r2SCAN+rVV10 gives trigonal CaMg<sub>2</sub>N<sub>2</sub>(10-11) on cubic Si(111), lattice match 2 a d<sub>min</sub> (film–substrate) of 1.76 Å. r2SCAN+rVV10 gives hexagonal Ta<sub>4</sub>AlC<sub>3</sub>(0001) on trigonal Te(10-10) a d<sub>min</sub> (film–substrate) of 2.69 Å and an interface dipole of 0.372 eV. r2SCAN+rVV10 gives cubic Ta(110) on cubic KCl(100), lattice match 2 a d<sub>min</sub> (film–substrate) of 2.67 Å and an interface dipole of 2.35 eV. r2SCAN+rVV10 predicts that hexagonal TaB<sub>2</sub>(10-11) on hexagonal CaTa<sub>4</sub>O<sub>11</sub>(10-12) has a d<sub>min</sub> (film–substrate) of 2.05 Å. r2SCAN+rVV10 gives P21/c Pd7Se2(001) on Fm-3m Ac(110) a d<sub>min</sub> (film–substrate) of 2.74 Å and a contact potential V<sub>c</sub> of 2.10 eV. r2SCAN+rVV10 gives Fm-3m BaO(100) on Fd-3m Si(111), fit 4 a d<sub>min</sub> (film–substrate) of 1.64 Å. r2SCAN+rVV10 gives hexagonal NbB<sub>2</sub>(10-11) on cubic PbSe(110) a d<sub>min</sub> (film–substrate) of 2.02 Å and an interface dipole of 0.285 eV. r2SCAN+rVV10 predicts that cubic ZrB<sub>12</sub>(100) on rhombohedral SbI<sub>3</sub>(0001) has a d<sub>min</sub> (film–substrate) of 2.47 Å and an interface dipole of -0.478 eV. r2SCAN+rVV10 predicts that orthorhombic FeAl<sub>6</sub>(001) on orthorhombic Y<sub>3</sub>TaO<sub>7</sub>(110) has a d<sub>min</sub> (film–substrate) of 1.79 Å and an interface dipole of 1.87 eV. r2SCAN+rVV10 gives cubic Rh(100) on orthorhombic CsPbBr<sub>3</sub>(010) a d<sub>min</sub> (film–substrate) of 2.56 Å and an interface dipole of 0.130 eV. r2SCAN+rVV10 predicts that cubic TiN(100) on cubic GaP(110) has a d<sub>min</sub> (film–substrate) of 2.63 Å and an interface dipole of -1.65 eV. r2SCAN+rVV10 gives hexagonal NbAu<sub>2</sub>(10-10) on cubic LaAlO<sub>3</sub>(110), lattice match 2 a d<sub>min</sub> (film–substrate) of 2.09 Å and an interface dipole of 0.891 eV. r2SCAN+rVV10 gives P4/mmm MnPd(001) on Fm-3m PbS(100) a d<sub>min</sub> (film–substrate) of 2.52 Å and an interface dipole of 0.584 eV. r2SCAN+rVV10 gives cubic CoSi(100) on trigonal CaCd<sub>2</sub>P<sub>2</sub>(0001) a d<sub>min</sub> (film–substrate) of 2.41 Å and an interface dipole of 0.875 eV. r2SCAN+rVV10 gives tetragonal Pd<sub>4</sub>Se(100) on rhombohedral CaSnO<sub>3</sub>(10-14) a d<sub>min</sub> (film–substrate) of 2.09 Å and an interface dipole of 0.189 eV. r2SCAN+rVV10 gives cubic RhSi(100) on monoclinic YTaO<sub>4</sub>(11-1) a d<sub>min</sub> (film–substrate) of 1.73 Å and an interface dipole of 0.376 eV.